DFT results

Task: estimate the BEEF-vdW result for TiHf2S2Se4 (space group C2) (remark: doubtful).
Answer: effective mass of electrons 0.65 m₀

Q: What does DFT (r2SCAN) give for K$_3$Br$_2$Cl (space group Cmcm, orthorhombic)?
A: The crystallographic density D$_x$ is 2.509 g/cm³, the average distance from each atom to its closest neighbor is 3.226 Å, the a-axis length is 13.50 Å, the lattice parameter b is 7.776 Å, the c is 7.885 Å and the average distance from the K site to its 6 nearest neighbors is 3.260 Å.

Task: estimate the hybrid DFT (HSE06) result for Mo3Ni (space group Pm-3n).
Answer: D(E) averaged from about 0.2 eV below to about 0.2 eV above E$_F$ 0.759 states/eV per atom, G$_{VRH}$ 114.3 GPa, Young's modulus E in the Hill approximation 301.4 GPa, elastic tensor component C$_{11}$ 524.4 GPa, elastic tensor component C$_{12}$ 151.6 GPa and elastic tensor component C$_{44}$ 81.54 GPa

Task: estimate the DFT-LDA result for Hf$_2$V$_2$CN$_3$ (space group P4/mmm, tetragonal).
Answer: calculated VBM–CBM gap 0.00 eV

Task: estimate the DFT (r2SCAN) result for B3N2As (space group I-4m2) (+1.5% uniaxial strain along [110]).
Answer: energy difference ΔE with respect to the unstrained lattice 2.566 meV atom⁻¹ and uniaxial stress (+ tensile, − compressive) 7.011 GPa

Q: What does hybrid DFT (HSE06) give for Mg$_5$CdS$_2$Se$_2$Te$_2$ (space group P1, triclinic) (remark: without LO-TO splitting)?
A: The highest Γ-point phonon frequency is 334 cm-1.

Task: estimate the PET-OMAD-S (machine-learned potential) result for Li2Be2PAs (space group P4mm).
Answer: V/N 13.4 Å3/atom

Q: What does DFT (r2SCAN) give for K$_4$Na$_3$AgO$_4$ (space group I-42m, tetragonal)?
A: The ΔE$_f$ is -1.09 eV atom⁻¹.

Q: What does DFT (r2SCAN) give for LaScCu2O2Te2 (space group P4mm, tetragonal)?
A: The lowest zone-center optical phonon frequency (negative if imaginary) is 33.10 cm-1.

Task: estimate the MACE-MPA-0+D3(BJ) (machine-learned potential) result for InSbS$_4$ (space group P2/m, monoclinic) ([010] axis strained uniaxially by -1%) (remark: doubtful: it relaxed to a cell whose proportions differ from the given one's by over 8%).
Answer: energy difference ΔE with respect to the unstrained lattice 0.672 meV atom⁻¹ and uniaxial stress (+ tensile, − compressive) -0.998 GPa

Q: What does DFT (PBEsol) give for Zn$_4$SSe$_3$ (space group I-42m, tetragonal)?
A: The lowest zone-center optical phonon frequency (negative if imaginary) is 71.62 cm-1, the ⟨ε$_∞$⟩ is 7.079, the mean long-wavelength refractive index is 2.661 and the optical anisotropy Δn (n$_e$ − n$_o$) is 0.001.

Q: What does optB88-vdW give for ScPt$_2$In (space group P4/mmm, tetragonal)?
A: The V/N is 18.1 Å3/atom.

Task: estimate the DFT (PBEsol) result for MgY$_2$Cd (space group P4mm, tetragonal).
Answer: bulk resistivity at room temperature 40.8 uOhm cm

Q: What does r²SCAN+rVV10 give for V$_2$S$_3$Se (space group Pm, monoclinic)?
A: The magnetic moment is 0.35 μB/atom.

Q: What does hybrid DFT (HSE06) give for magnetite (triiron tetraoxide) (+3% strain along the [001] axis, no transverse cell relaxation)?
A: The calculated VBM–CBM gap is 0.00 eV.

Task: estimate the TASK result for SrCaLi$_2$P$_2$ (space group P-3m1, trigonal).
Answer: m$_h$* (harmonic average over directions) 0.367 m₀